| Compound | System | Method | Distance from the Er atom to its nearest neighbour, O (charge +2) [Å] | Displacement of the Er atom from the lattice site (charge +2) [Å] | Distance from the Er atom to its nearest neighbour, O (charge +1) [Å] | Displacement of the Er atom from the lattice site (charge +1) [Å] | Distance from the Er atom to its nearest neighbour, O (charge 0) [Å] | Displacement of the Er atom from the lattice site (charge 0) [Å] |
|---|---|---|---|---|---|---|---|---|
| cuprite (cuprous oxide) | Cu-site Er | DFT-HSE06 | 2.13 | 1.12 | 2.14 | 1.09 | 2.14 | 1.08 |